First-principles data

| Crystal | Symmetry | Method | Result |
|---|---|---|---|
| triclinic CsH3P2O7·H2O | P-1 | r2SCAN + spin-orbit coupling | valence spin splitting 0.00 meV; valence spin splitting coefficient α 0.00 eV Å; conduction spin splitting 0.00 meV; conduction spin splitting coefficient α 0.00 eV Å |
| Cs3NiH5 | P4/mbm | r2SCAN + spin-orbit coupling | valence spin splitting 0.00 meV; valence spin splitting coefficient α 0.00 eV Å; conduction spin splitting 0.00 meV; conduction spin splitting coefficient α 0.00 eV Å |
| trigonal Nb2ZnSr3O9 | P-3m1 | r2SCAN + spin-orbit coupling | valence spin splitting 0.00 meV; valence spin splitting coefficient α 0.00 eV Å; conduction spin splitting 0.00 meV; conduction spin splitting coefficient α 0.00 eV Å |
| triclinic AcAgK2F8 | P-1 | r2SCAN + spin-orbit coupling | valence spin splitting 0.00 meV; valence spin splitting coefficient α 0.00 eV Å; conduction spin splitting 0.00 meV; conduction spin splitting coefficient α 0.00 eV Å |
| rhombohedral TiSnB2O6 | R-3 | r2SCAN + spin-orbit coupling | valence spin splitting 0.00 meV; valence spin splitting coefficient α 0.00 eV Å; conduction spin splitting 0.00 meV; conduction spin splitting coefficient α 0.00 eV Å |
| triclinic AlAg2SbS4 | P1 | r2SCAN + spin-orbit coupling | valence spin splitting 42 meV; conduction spin splitting 84 meV |
| monoclinic Ta3In2Cl9 | C2/m | r2SCAN + spin-orbit coupling | valence spin splitting 0.00 meV; valence spin splitting coefficient α 0.00 eV Å; conduction spin splitting 0.00 meV; conduction spin splitting coefficient α 0.00 eV Å |
| monoclinic IrCoTi2As2 | Pm | r2SCAN + spin-orbit coupling | valence spin splitting 0.00 meV; conduction spin splitting 15 meV; conduction spin splitting coefficient α 0.12 eV Å |
| orthorhombic La2BaGeN4 | Cmcm | r2SCAN + spin-orbit coupling | valence spin splitting 0.00 meV; valence spin splitting coefficient α 0.00 eV Å; conduction spin splitting 0.00 meV; conduction spin splitting coefficient α 0.00 eV Å |
| RbV2SbO8 | C2/m | r2SCAN + spin-orbit coupling | valence spin splitting 0.00 meV; valence spin splitting coefficient α 0.00 eV Å; conduction spin splitting 0.00 meV; conduction spin splitting coefficient α 0.00 eV Å |
| triclinic VLaSe4 | P-1 | r2SCAN + spin-orbit coupling | valence spin splitting 0.00 meV; valence spin splitting coefficient α 0.00 eV Å; conduction spin splitting 0.00 meV; conduction spin splitting coefficient α 0.00 eV Å |
| CaCl2·4H2O | P-1 | r2SCAN + spin-orbit coupling | valence spin splitting 0.00 meV; valence spin splitting coefficient α 0.00 eV Å; conduction spin splitting 0.00 meV; conduction spin splitting coefficient α 0.00 eV Å |
| orthorhombic Zn2ICl3 | Pmm2 | r2SCAN + spin-orbit coupling | valence spin splitting 0.00 meV; valence spin splitting coefficient α 0.07 eV Å; conduction spin splitting 0.00 meV; conduction spin splitting coefficient α 0.09 eV Å |
| monoclinic HfBaGeO5 | C2/c | r2SCAN + spin-orbit coupling | valence spin splitting 0.00 meV; valence spin splitting coefficient α 0.00 eV Å; conduction spin splitting 0.00 meV; conduction spin splitting coefficient α 0.00 eV Å |
| monoclinic PtCaBaO3 | C2/m | r2SCAN + spin-orbit coupling | valence spin splitting 0.00 meV; valence spin splitting coefficient α 0.00 eV Å; conduction spin splitting 0.00 meV; conduction spin splitting coefficient α 0.00 eV Å |
| tetragonal Zn2Tl2KF7 | I4/mmm | r2SCAN + spin-orbit coupling | valence spin splitting 0.00 meV; valence spin splitting coefficient α 0.00 eV Å; conduction spin splitting 0.00 meV; conduction spin splitting coefficient α 0.00 eV Å |
| SrPb3Br8 | R-3m | r2SCAN + spin-orbit coupling | valence spin splitting 0.00 meV; valence spin splitting coefficient α 0.00 eV Å; conduction spin splitting 0.00 meV; conduction spin splitting coefficient α 0.00 eV Å |
| orthorhombic Rb7H5Se | Cmcm | r2SCAN + spin-orbit coupling | valence spin splitting 0.00 meV; valence spin splitting coefficient α 0.00 eV Å; conduction spin splitting 0.00 meV; conduction spin splitting coefficient α 0.00 eV Å |
| monoclinic Sr3UO14Te4 | C2/c | r2SCAN + spin-orbit coupling | valence spin splitting 0.00 meV; valence spin splitting coefficient α 0.00 eV Å; conduction spin splitting 0.00 meV; conduction spin splitting coefficient α 0.00 eV Å |
| orthorhombic BeMgTe2 | Pmn21 | r2SCAN + spin-orbit coupling | valence spin splitting 0.00 meV; valence spin splitting coefficient α 0.24 eV Å; conduction spin splitting 0.00 meV |
| tetragonal BeK3Cl5 | I4/mcm | r2SCAN + spin-orbit coupling | valence spin splitting 0.00 meV; valence spin splitting coefficient α 0.00 eV Å; conduction spin splitting 0.00 meV; conduction spin splitting coefficient α 0.00 eV Å |
| orthorhombic SnCa2Se4 | Pnma | r2SCAN + spin-orbit coupling | valence spin splitting 0.00 meV; valence spin splitting coefficient α 0.00 eV Å; conduction spin splitting 0.00 meV; conduction spin splitting coefficient α 0.00 eV Å |
| monoclinic Au2CaF12 | C2 | r2SCAN + spin-orbit coupling | valence spin splitting 17 meV; valence spin splitting coefficient α 0.09 eV Å; conduction spin splitting 2 meV |
| orthorhombic C6H3Br3O2 | P212121 | r2SCAN + spin-orbit coupling | valence spin splitting 8 meV; valence spin splitting coefficient α 0.12 eV Å; conduction spin splitting 0.00 meV |
| Sr4AsSe2I | P2/m | r2SCAN + spin-orbit coupling | valence spin splitting 0.00 meV; valence spin splitting coefficient α 0.00 eV Å; conduction spin splitting 0.00 meV; conduction spin splitting coefficient α 0.00 eV Å |
| hexagonal Al6Mg2CaO12 | P-6 | r2SCAN + spin-orbit coupling | valence spin splitting 1 meV; conduction spin splitting 0.00 meV |
| tetragonal Zr2Sr3O7 | I4/mmm | r2SCAN + spin-orbit coupling | valence spin splitting 0.00 meV; valence spin splitting coefficient α 0.00 eV Å; conduction spin splitting 0.00 meV; conduction spin splitting coefficient α 0.00 eV Å |
| hexagonal Ba7SiO13B3Br | P63mc | r2SCAN + spin-orbit coupling | valence spin splitting 0.00 meV; conduction spin splitting 0.00 meV |
| monoclinic AlK6P3 | P21/m | r2SCAN + spin-orbit coupling | valence spin splitting 0.00 meV; valence spin splitting coefficient α 0.00 eV Å; conduction spin splitting 0.00 meV; conduction spin splitting coefficient α 0.00 eV Å |
| K6IBr5 | C2/m | r2SCAN + spin-orbit coupling | valence spin splitting 0.00 meV; valence spin splitting coefficient α 0.00 eV Å; conduction spin splitting 0.00 meV; conduction spin splitting coefficient α 0.00 eV Å |
| orthorhombic UBa3N4 | Fmm2 | r2SCAN + spin-orbit coupling | valence spin splitting 0.00 meV; valence spin splitting coefficient α 0.17 eV Å; conduction spin splitting 31 meV; conduction spin splitting coefficient α 0.23 eV Å |
| BaC2 | C2/c | r2SCAN + spin-orbit coupling | valence spin splitting 0.00 meV; valence spin splitting coefficient α 0.00 eV Å; conduction spin splitting 0.00 meV; conduction spin splitting coefficient α 0.00 eV Å |